Simulation summary

| crystal | symmetry | method | remark | result |
|---|---|---|---|---|
| Ca2Rh | C2/m | r2SCAN meta-GGA | - | mean atoms-in-molecules (AIM) basin volume for Ca 18.0 Å³; mean atoms-in-molecules (AIM) basin volume for Rh 44.2 Å³ |
| monoclinic K2Ag2PuTe4 | C2/m | r²SCAN+rVV10 | - | electron m* at 4° relative to the a axis 2.2 m₀; conduction-band effective mass along b 6.3 m₀; effective electron mass at 4° to the ab-plane normal 14 m₀ |
| monoclinic Bi4MnTe7 | C2/m | r²SCAN+rVV10 | - | magnetization M 0.00 μB per atom |
| rhombohedral ordered Sr0.25Ca0.75CO3 | R32 | r²SCAN shifted to the HSE06 gap | - | refractive index for 589 nm light polarised normal to the c axis 1.67; nc(589 nm) 1.51 |
| Yb3InC | Pm-3m | r2SCAN meta-GGA | - | unscreened Drude ħω_p 2.67 eV; position of the lowest plasmon resonance 13.59 eV; solar absorptivity of the opaque material 54 %; VLT (10 nm film) 42 %; ⟨ε2^inter⟩ (800–2500 nm) 23 |
| tetragonal Ag3BiO3 | I4_1 | r²SCAN + spin-orbit coupling | - | valence-band spin splitting 6 meV; valence-band spin-splitting strength αv 0.09 eV Å; conduction-band spin splitting 1 meV |
| monoclinic C26H30O19 | C2 | r²SCAN+rVV10 | - | DOS effective mass md* of the conduction band 11 m₀; effective density of states for electrons at T = 300 K 8.7e+20 per cm³; energy of the next conduction band above the lowest one 0.22 eV; hole effective mass mh* 20 m₀; density of states effective mass of holes 13 m₀; valence band effective density of states Nv at 300 K 1.1e+21 per cm³ |
| tetragonal W8Cr | I4/mmm | r2SCAN meta-GGA | metallic, and in good metals electrons carry most of the heat | B/G 2.00; speed of longitudinal sound waves 5.35 km s⁻¹; shear wave velocity 2.93 km s⁻¹; average elastic wave velocity vm 3.27 km s⁻¹; ΘD 390 K; κL,min 1.0 W m-1 K-1 |